Calculated properties

[Mo(C4H3O6)(OH)(H2O)2] in aqueous solution, octahedral, triplet, ligand bound by 1 alcohol O and 2 carboxyl O, protonated at alcohol O; ligand, in any protonation state: L-tartrate / B3LYP-D4/C-PCM with 12 explicit outer waters / mean Mo–O bond length to the ligand's alcohol group 1.925 angstrom / average Mo–O(carboxyl) bond length 2.137 angstrom / average Mo–OH bond length 1.903 angstrom / d_avg(Mo–OH₂) 2.095 angstrom / total number of HBs donated to the outer solvating waters 5 / total number of HBs accepted from the outer solvating waters 4